Computed values

trigonal ordered Hf₀.₇₅Zr₀.₂₅S₀.₅Se₁.₅ (P3m1)
functional: MACE-MPA-0+D3(BJ) (machine-learned potential)
elastic modulus C44: 10.09 GPa
ν_VRH: 0.211

tetragonal Ga₂Hf₃ (P4/mbm)
functional: optB88-vdW
remark: doubtful: it includes the strain energy of another functional's geometry
E_form: -0.51 eV/atom

tetragonal BiLi₃Se₄ (I4̄2m)
functional: r2SCAN
median optical transition energy: 3.936 eV

NiCu2 (Cmcm)
functional: r2SCAN+rVV10
N(E) within ~0.2 eV of EF: 0.455 states/eV per atom